Computed values

compound & system & method & remark & result \\
\hline
amorphous SiO2 with 4.1 OH per nm² & 1-hexene adsorbed, 1.45 nm² cell, gas at 10 Pa & transition-state theory on HSE06-D3(BJ)//r²SCAN+rVV10 & not checked against measurements; one patch of a glass that a learned potential made; the slab has a lower form & log10 of the equilibrium fractional coverage by the intact molecule, ignoring reactions (250 °C) -6.1 \\
a-HfO2 (6.7 OH/nm²) & tetrakis(tert-butoxo)hafnium adsorbed on a full inhibitor layer of trimethoxy(propyl)silane (bound by Si(nPr)(OMe)3 + H* → SiC5H13O2* + CH4O; 2.5 per nm²), A = 1.19 nm², P = 10 Pa & transition-state theory on optB88-vdW//r²SCAN+rVV10 & not checked against measurements; crowded by its periodic images; one patch of a glass that a learned potential made; with estimated vibrations & log10 of the equilibrium fractional coverage by the intact molecule, ignoring reactions (250 °C) -5.6 \\
a-Al2O3 (7.2 OH/nm²) & MoCl5 adsorbed on a full inhibitor layer of CF3C2H4SH (bound by CF3C2H4SH + OH* → C3H4SF3* + H2O; 2.7 per nm²), A = 1.11 nm², P = 10 Pa & transition-state theory on optB88-vdW//r²SCAN+rVV10 & not checked against measurements; one patch of a glass that a learned potential made; the slab has a lower form; with estimated vibrations & log10 of the equilibrium fractional coverage by the intact molecule, ignoring reactions (400 °C) -1.1 \\
amorphous Si3N4 with 4.3 NH2 and 4.3 NH per nm² & HfCl4 adsorbed, 1.16 nm² cell, gas at 10 Pa & transition-state theory on optB88-vdW//r²SCAN+rVV10 & not checked against measurements; one patch of a glass that a learned potential made; the slab has a lower form & log10 of the equilibrium fractional coverage by the intact molecule, ignoring reactions (250 °C) 0.0 \\
bare TiN(100) slab & MoF6 adsorbed on a full inhibitor layer of acetic acid (bound by AcOH → C2H3O2* + ½ H2; 5.6 per nm²), A = 1.78 nm², P = 10 Pa & transition-state theory on r²SCAN+rVV10 & not checked against measurements; each molecule is taken to wait as the bound ion; the adsorbed precursor is ionized, so this holds only at about one per cell; with estimated vibrations & log10 of the equilibrium fractional coverage by the intact molecule, ignoring reactions (400 °C) 0.0 \\
bare W(110) & tricarbonyl(trimethylenemethane)ruthenium adsorbed on a full inhibitor layer of 3-hexyne (bound by hexyne → C6H9* + ½ H2; 3.4 per nm²), 1.48 nm² cell, gas at 10 Pa & transition-state theory on r²SCAN+rVV10 & not checked against measurements; with estimated vibrations & log10 of the equilibrium fractional coverage by the intact molecule, ignoring reactions (250 °C) -9.6 \\
bare Pt(111) & tricarbonyl(trimethylenemethane)ruthenium adsorbed on a full inhibitor layer of ethanol (bound by EtOH → C2H5O* + ½ H2; 4.2 per nm²), less one molecule per cell,, 1.67 nm² cell, gas at 10 Pa & transition-state theory on r²SCAN+rVV10 & not checked against measurements; with estimated vibrations & log10 of the equilibrium fractional coverage by the intact molecule, ignoring reactions (250 °C) -6.9 \\
bare Ru(0001) & HfCl4 adsorbed on a full inhibitor layer of butylphosphonic acid (bound by BuPO3H2 → PC4H10O3* + ½ H2; 5.7 per nm²), 1.57 nm² cell, gas at 10 Pa & transition-state theory on r²SCAN+rVV10 & not checked against measurements; the reference layer relaxed to a lower form; with estimated vibrations & log10 of the equilibrium fractional coverage by the intact molecule, ignoring reactions (250 °C) -8.3 \\
bare Mo(110) surface & tricarbonyl(cycloheptatriene)molybdenum adsorbed on a full inhibitor layer of pyridine (bound by pyridine → C5H4N* + ½ H2; 4.6 per nm²), less one molecule per cell,, A = 1.54 nm², P = 10 Pa & transition-state theory on rev-vdW-DF2//r²SCAN+rVV10 & not checked against measurements; with estimated vibrations & log10 of the equilibrium fractional coverage by the intact molecule, ignoring reactions (250 °C) -8.4 \\
hydroxylated (-111) surface of monoclinic ZrO2, with 4.5 bridging OH groups per nm² & H2O adsorbed on a full inhibitor layer of butanethiol (bound by BuSH + OH* → C4H9S* + H2O; 3.0 per nm²), A = 1.33 nm², P = 10 Pa & transition-state theory on HSE06-D3(BJ)//r²SCAN+rVV10 & r2SCAN+rVV10 missed its lab check on layers' densities and losses & log10 of the equilibrium fractional coverage by the intact molecule, ignoring reactions (250 °C) -4.1 \\
bare Cu(111) & (2,4-dimethylpentadienyl)(ethylcyclopentadienyl)ruthenium adsorbed, 0.88 nm² cell, gas at 10 Pa & transition-state theory on rev-vdW-DF2//r²SCAN+rVV10 & this method missed its lab check on desorption; crowded by its periodic images & log10 of the equilibrium fractional coverage by the intact molecule, ignoring reactions (250 °C) -5.1 \\